Relaxed structures from a DFT study of RuSi (Pm-3m); in shear on (001) along [100]

They can include metastable forms, forms that only their symmetry keeps from distorting, and reference structures, such as a clean host or a free molecule. Many lattices were held, and may come from another functional.

The crystal (RuSi), relaxed in r2SCAN with its shear strain held at 1.4% and its other strains free:
{"group": "Cmmm", "cell": {"a": 4.091, "b": 4.149, "c": 2.913}, "sites": [["Ru", "2a", 0, 0, 0], ["Si", "2c", 0, 0.5, 0.5]]}

The crystal (RuSi), relaxed in r2SCAN with its shear strain held at 3.5% and its other strains free:
{"group": "P2/m", "cell": {"a": 2.914, "b": 2.914, "c": 2.916, "beta": 92.0}, "sites": [["Ru", "1a", 0, 0, 0], ["Si", "1h", 0.5, 0.5, 0.5]]}

The crystal (RuSi), relaxed in r2SCAN with its shear strain held at 7% and its other strains free:
{"group": "P2/m", "cell": {"a": 2.917, "b": 2.918, "c": 2.925, "beta": 94.0}, "sites": [["Ru", "1a", 0, 0, 0], ["Si", "1h", 0.5, 0.5, 0.5]]}

The crystal (RuSi), relaxed in r2SCAN with its shear strain held at 10.5% and its other strains free:
{"group": "P2/m", "cell": {"a": 2.922, "b": 2.924, "c": 2.938, "beta": 95.98}, "sites": [["Ru", "1a", 0, 0, 0], ["Si", "1h", 0.5, 0.5, 0.5]]}

The crystal (RuSi), relaxed in r2SCAN with its shear strain held at 14% and its other strains free:
{"group": "P2/m", "cell": {"a": 2.928, "b": 2.931, "c": 2.958, "beta": 97.92}, "sites": [["Ru", "1a", 0, 0, 0], ["Si", "1h", 0.5, 0.5, 0.5]]}

The crystal (RuSi), relaxed in r2SCAN with its shear strain held at 17.5% and its other strains free:
{"group": "P2/m", "cell": {"a": 2.933, "b": 2.941, "c": 2.986, "beta": 99.83}, "sites": [["Ru", "1a", 0, 0, 0], ["Si", "1h", 0.5, 0.5, 0.5]]}

The crystal (RuSi), relaxed in r2SCAN with its shear strain held at 21% and its other strains free:
{"group": "P2/m", "cell": {"a": 2.939, "b": 2.95, "c": 3.021, "beta": 101.68}, "sites": [["Ru", "1a", 0, 0, 0], ["Si", "1h", 0.5, 0.5, 0.5]]}

The crystal (RuSi), relaxed in r2SCAN with its shear strain held at 24.5% and its other strains free:
{"group": "P2/m", "cell": {"a": 2.946, "b": 2.957, "c": 3.065, "beta": 103.46}, "sites": [["Ru", "1a", 0, 0, 0], ["Si", "1h", 0.5, 0.5, 0.5]]}

The crystal (RuSi), relaxed in r2SCAN with its shear strain held at 28% and its other strains free:
{"group": "P2/m", "cell": {"a": 2.947, "b": 2.96, "c": 3.125, "beta": 105.13}, "sites": [["Ru", "1a", 0, 0, 0], ["Si", "1h", 0.5, 0.5, 0.5]]}

The crystal (RuSi), relaxed in r2SCAN with its shear strain held at 35% and its other strains free:
{"group": "P2/m", "cell": {"a": 2.925, "b": 2.938, "c": 3.315, "beta": 107.92}, "sites": [["Ru", "1a", 0, 0, 0], ["Si", "1h", 0.5, 0.5, 0.5]]}

The crystal (RuSi), relaxed in r2SCAN with its shear strain held at 31.5% and its other strains free:
{"group": "P2/m", "cell": {"a": 2.938, "b": 2.951, "c": 3.214, "beta": 106.59}, "sites": [["Ru", "1a", 0, 0, 0], ["Si", "1h", 0.5, 0.5, 0.5]]}

The crystal (RuSi), relaxed in PBEsol with its shear strain held at 1.4% and its other strains free:
{"group": "Cmmm", "cell": {"a": 4.088, "b": 4.146, "c": 2.911}, "sites": [["Ru", "2a", 0, 0, 0], ["Si", "2c", 0, 0.5, 0.5]]}

The crystal (RuSi), relaxed in PBEsol with its shear strain held at 3.5% and its other strains free:
{"group": "P2/m", "cell": {"a": 2.912, "b": 2.912, "c": 2.913, "beta": 92.0}, "sites": [["Ru", "1a", 0, 0, 0], ["Si", "1h", 0.5, 0.5, 0.5]]}

The crystal (RuSi), relaxed in PBEsol with its shear strain held at 7% and its other strains free:
{"group": "P2/m", "cell": {"a": 2.914, "b": 2.915, "c": 2.922, "beta": 94.0}, "sites": [["Ru", "1a", 0, 0, 0], ["Si", "1h", 0.5, 0.5, 0.5]]}

The crystal (RuSi), relaxed in PBEsol with its shear strain held at 10.5% and its other strains free:
{"group": "P2/m", "cell": {"a": 2.918, "b": 2.922, "c": 2.936, "beta": 95.98}, "sites": [["Ru", "1a", 0, 0, 0], ["Si", "1h", 0.5, 0.5, 0.5]]}

The crystal (RuSi), relaxed in PBEsol with its shear strain held at 14% and its other strains free:
{"group": "P2/m", "cell": {"a": 2.922, "b": 2.93, "c": 2.955, "beta": 97.93}, "sites": [["Ru", "1a", 0, 0, 0], ["Si", "1h", 0.5, 0.5, 0.5]]}

The crystal (RuSi), relaxed in PBEsol with its shear strain held at 17.5% and its other strains free:
{"group": "P2/m", "cell": {"a": 2.927, "b": 2.94, "c": 2.982, "beta": 99.84}, "sites": [["Ru", "1a", 0, 0, 0], ["Si", "1h", 0.5, 0.5, 0.5]]}

The crystal (RuSi), relaxed in PBEsol with its shear strain held at 21% and its other strains free:
{"group": "P2/m", "cell": {"a": 2.932, "b": 2.951, "c": 3.016, "beta": 101.69}, "sites": [["Ru", "1a", 0, 0, 0], ["Si", "1h", 0.5, 0.5, 0.5]]}

The crystal (RuSi), relaxed in PBEsol with its shear strain held at 24.5% and its other strains free:
{"group": "P2/m", "cell": {"a": 2.935, "b": 2.959, "c": 3.061, "beta": 103.47}, "sites": [["Ru", "1a", 0, 0, 0], ["Si", "1h", 0.5, 0.5, 0.5]]}

The crystal (RuSi), relaxed in PBEsol with its shear strain held at 28% and its other strains free:
{"group": "P2/m", "cell": {"a": 2.934, "b": 2.963, "c": 3.12, "beta": 105.15}, "sites": [["Ru", "1a", 0, 0, 0], ["Si", "1h", 0.5, 0.5, 0.5]]}

The crystal (RuSi), relaxed in PBEsol with its shear strain held at 35% and its other strains free:
{"group": "P2/m", "cell": {"a": 2.902, "b": 2.931, "c": 3.324, "beta": 107.85}, "sites": [["Ru", "1a", 0, 0, 0], ["Si", "1h", 0.5, 0.5, 0.5]]}

The crystal (RuSi), relaxed in PBEsol with its shear strain held at 31.5% and its other strains free:
{"group": "P2/m", "cell": {"a": 2.922, "b": 2.953, "c": 3.209, "beta": 106.6}, "sites": [["Ru", "1a", 0, 0, 0], ["Si", "1h", 0.5, 0.5, 0.5]]}

The crystal (RuSi), relaxed in RPBE with its shear strain held at 1.4% and its other strains free:
{"group": "Cmmm", "cell": {"a": 4.141, "b": 4.199, "c": 2.948}, "sites": [["Ru", "2a", 0, 0, 0], ["Si", "2c", 0, 0.5, 0.5]]}

The crystal (RuSi), relaxed in RPBE with its shear strain held at 3.5% and its other strains free:
{"group": "P2/m", "cell": {"a": 2.949, "b": 2.949, "c": 2.951, "beta": 92.0}, "sites": [["Ru", "1a", 0, 0, 0], ["Si", "1h", 0.5, 0.5, 0.5]]}

The crystal (RuSi), relaxed in RPBE with its shear strain held at 7% and its other strains free:
{"group": "P2/m", "cell": {"a": 2.952, "b": 2.953, "c": 2.959, "beta": 94.0}, "sites": [["Ru", "1a", 0, 0, 0], ["Si", "1h", 0.5, 0.5, 0.5]]}

The crystal (RuSi), relaxed in RPBE with its shear strain held at 10.5% and its other strains free:
{"group": "P2/m", "cell": {"a": 2.957, "b": 2.958, "c": 2.973, "beta": 95.98}, "sites": [["Ru", "1a", 0, 0, 0], ["Si", "1h", 0.5, 0.5, 0.5]]}

The crystal (RuSi), relaxed in RPBE with its shear strain held at 14% and its other strains free:
{"group": "P2/m", "cell": {"a": 2.962, "b": 2.967, "c": 2.993, "beta": 97.93}, "sites": [["Ru", "1a", 0, 0, 0], ["Si", "1h", 0.5, 0.5, 0.5]]}

The crystal (RuSi), relaxed in RPBE with its shear strain held at 17.5% and its other strains free:
{"group": "P2/m", "cell": {"a": 2.968, "b": 2.976, "c": 3.02, "beta": 99.84}, "sites": [["Ru", "1a", 0, 0, 0], ["Si", "1h", 0.5, 0.5, 0.5]]}

The crystal (RuSi), relaxed in RPBE with its shear strain held at 21% and its other strains free:
{"group": "P2/m", "cell": {"a": 2.975, "b": 2.986, "c": 3.054, "beta": 101.7}, "sites": [["Ru", "1a", 0, 0, 0], ["Si", "1h", 0.5, 0.5, 0.5]]}

The crystal (RuSi), relaxed in RPBE with its shear strain held at 24.5% and its other strains free:
{"group": "P2/m", "cell": {"a": 2.98, "b": 2.994, "c": 3.1, "beta": 103.48}, "sites": [["Ru", "1a", 0, 0, 0], ["Si", "1h", 0.5, 0.5, 0.5]]}

The crystal (RuSi), relaxed in RPBE with its shear strain held at 28% and its other strains free:
{"group": "P2/m", "cell": {"a": 2.982, "b": 2.998, "c": 3.158, "beta": 105.15}, "sites": [["Ru", "1a", 0, 0, 0], ["Si", "1h", 0.5, 0.5, 0.5]]}

The crystal (RuSi), relaxed in RPBE with its shear strain held at 35% and its other strains free:
{"group": "P2/m", "cell": {"a": 2.958, "b": 2.971, "c": 3.353, "beta": 107.92}, "sites": [["Ru", "1a", 0, 0, 0], ["Si", "1h", 0.5, 0.5, 0.5]]}

The crystal (RuSi), relaxed in RPBE with its shear strain held at 31.5% and its other strains free:
{"group": "P2/m", "cell": {"a": 2.974, "b": 2.99, "c": 3.244, "beta": 106.64}, "sites": [["Ru", "1a", 0, 0, 0], ["Si", "1h", 0.5, 0.5, 0.5]]}
